DFT results

When an ordered monolayer of the thiol C12H10S (R-SH → RS* + ½ H2, R = biphenyl-4-yl) on bare Co(0001) (3.81 molecules per nm², 2 per cell) is calculated with rev-vdW-DF2 (remark: not checked against measurements; uncertain by about 0.2 μB), the adsorption-induced change in the spin magnetic moment of the ferromagnetic slab is -0.6 μB per molecule. We ran harmonic transition-state theory on optB88-vdW//rev-vdW-DF2 on the reaction Ru(chd)(CO)3* → Ru(cyclo[CH2CHCHCHCHCH])(CO)3* + H* on Ru(10-15) (chd: 1,3-cyclohexadiene) (remark: the same calculation in rev-vdW-DF2 missed its lab check on barriers; the barrier may be far too high, as the path may not begin at the reactant's lowest pose; it probably has a faster way to split) and found that its log10 of the forward rate constant in s⁻¹ at 200 °C is -0.5, its log10 of the forward rate constant in s⁻¹ at 300 °C is 1.7 and its log10 of the forward rate constant in s⁻¹ at 400 °C is 3.3. When an N atom (bonded to 2 C) of intact adsorbed 1,2,4-triazole on hydroxylated monoclinic ZrO2(-111), with 4.5 bridging OH per nm² (coverage 0.75 per nm²) is calculated with r2SCAN+rVV10, the length of the shortest nitrogen–carbon bond is 1.33 Å, the maximum bond distance r_max(N–C) is 1.35 Å and the Δz above the uppermost heavy atom of the adsorbate-free surface is 3.0 Å. When the reaction N2H4 → NHNH2* + H* (dissociative adsorption) on uncovered Ag(111) surface (1.15 nm² cell) is calculated with rev-vdW-DF2//r2SCAN+rVV10 (remark: not checked against measurements), the adsorption energy prior to reaction, negative for binding is -0.58 eV, the reaction energy ΔE, separated reactants → product is 0.83 eV and the energy of reaction from isolated reactants to product, at the best site identified is 0.46 eV. We ran HSE06 on r2SCAN geometries on Ga on B's site at the perfect screw dislocation in BN (F-43m) (Burgers vector 1/2⟨110⟩, line along ⟨110⟩, lowest core structure found, one defect per 10.2 Å of line) (remark: not checked against measurements) and found that its stable q (core site, EF − EV = Eg/2) is 0.00 e, its most stable charge state in the bulk with the Fermi level at mid-gap is 0.00 e, its 0/-1 charge-state transition energy at the dislocation core, referenced to the bulk valence band edge is 4.34 eV and its -1/-2 charge-state transition energy at the dislocation core, referenced to the bulk valence band edge is 4.43 eV. We ran r2SCAN+rVV10 on the reaction SbH3(g) → SbH2* + H* (dissociative adsorption; SbH2 goes to the Ga atom and H to the Sb atom) at two bonded surface atoms (bare Ga and bare Sb) on clean (110) surface of GaSb (1.58 nm² cell) (remark: not checked against measurements) and found that its adsorption energy prior to reaction, negative for binding is -0.64 eV and its reaction energy ΔE, separated reactants → product is -0.41 eV. We ran GGA-PBEsol on the band of the wag of CH2 bonded to C and Ga (mixed with the rock of CH3 bonded to C; 2 modes per cell) at the reacting site after the step O-H* + GaEt3 → O-GaEt2* + C2H6 on OH-covered monoclinic HfO2(-111) (2.3 terminal OH nm⁻², 2.3 bridging OH nm⁻²) (1.3 nm² cell) (remark: not checked against measurements; the product may have lower forms; rough, from few k-points) and found that its IIR per cell (in-plane, x + y) is 1.5 km/mol. We ran HSE06-D3(BJ)//r2SCAN+rVV10 on the reaction La(SCH3)* + Cl* + CH3SH(g) → La(SCH3)2* + HCl(g) at a top La atom (originally bonded to 8 Cl) on (10-10) LaCl3 (1.96 nm² cell) (remark: not checked against measurements) and found that its ΔE_rxn for the ligand-uptake step is 0.33 eV.